Computed values

Compound & Space group & System & Theory & Result \\
\hline
Al$_7$Ni$_6$MgTb$_2$Si$_2$ & Cmmm & - & GGA-PBEsol & D$_{calc}$ 5.88 g/cm³; D(E$_F$) 0.37 per eV per atom \\
Ru$_5$FeB$_{12}$ & Pmm2 & - & r²SCAN & B$_0$ 274 GPa \\
OF$_7$P & Pmn2$_1$ & - & r2SCAN+rVV10 & net spin moment 0.00 Bohr magnetons per atom \\
ordered BeGe$_{0.5}$Si$_{0.5}$N$_2$ & I$\bar{4}$ & temperature: 300, grain: 1000 & HSE & lattice thermal conductivity along the most conductive direction at 300 K from the Boltzmann transport equation with HSE06 113.29 W/m-K; direction-averaged LTC in the isotopically pure limit at 300 K (phonon BTE at the HSE06 level) 117.54 W/m-K; 4ph share of the total scattering rate of heat-carrying phonons at 300 K (HSE06 phonon BTE) 1.3 %; cutoff MFP giving half of the total lattice thermal conductivity at 300 K by the BTE with the HSE06 hybrid functional 261.8 nm; κ$_{ph}$(300 K) along a from HSE06 Boltzmann transport calculations 94.34 W/m-K; κ$_L$ along b at 300 K (BTE, HSE06) 94.34 W/m-K \\
MnBiPbO$_4$ & P2$_1$ & - & r2SCAN+U & D$_{calc}$ 7.87 g/cm³; energy relative to the most stable decomposition products 12 meV atom⁻¹ \\
rhombohedral bismuth telluride & - & - & strained cells' stresses (r2SCAN+rVV10) & longitudinal modulus used as AMSET input 54 GPa \\
Ta$_2$H$_3$ & R$\bar{3}$c & - & r²SCAN & V/N 8.6 A^3/atom \\
MnZn$_2$RbCsTe$_4$ & Ima2 & - & r2SCAN+rVV10 with the gap of HSE06, with independent particles & thin-film extinction coefficient (k) at λ = 248 nm 1.50; film refractive index at 248 nm 2.81 \\